Formula & Case & Theory & Remark & Quadrupole coupling C_Q of ¹⁷O [MHz] \\
\hline
amorphous gallium zinc oxide with an atomic Ga:Zn ratio of 1:2 & O atom (bonded to 1 Ga and 3 Zn; 3.79 Å from the defect) at an O vacancy holding two H (charge 0; as two H on metals; the missing O was bonded to 1 Ga and 3 Zn; nearest metals Zn at 2.0 Å, Ga at 2.2 Å, Zn at 2.3 Å, Zn at 2.3 Å and Ga at 3.3 Å) & LAK on r2SCAN geometries & such values missed their lab check; a learned potential made the glass & -2.58 \\